Task: estimate the RPBE//r²SCAN+rVV10 result for the etch step (*Si)3Si• + SF4(g) → (*Si)3SiF + SF3(g) (the dangling bond taking F from SF4) on Si(111) with one F bonded to every outermost Si atom (1.15 nm² cell) (remark: not checked against measurements).
Answer: adsorption energy before reaction (negative if bound) 0.18 eV, reaction energy (from the separated reactants to the separated products) -1.66 eV, reaction energy (from the separated reactants to the adsorbed products, before desorption) -1.57 eV and desorption energy of the gaseous product -0.09 eV

Task: estimate the HSE06-D3(BJ)//r²SCAN+rVV10 with a CCSD(T) cluster correction result for the etch step (*O)3SiCl + HF(g) → (*O)2SiClF + *OH (HF breaking the Si-O back bond) on OH-functionalized amorphous SiO2 at 4.1 OH/nm² (at the Si that starts bonded to O at 1.61, O at 1.63, O at 1.64 and Cl at 2.01 Å, whose 1.64 Å bond breaks, 1.45 nm² cell) (remark: not checked against measurements; one patch of a glass that a learned potential made; one site of one small amorphous model; the surface is metastable, as it has a lower form).
Answer: adsorption energy before reaction (negative if bound) -0.62 eV and reaction energy (from the separated reactants to the product) -1.17 eV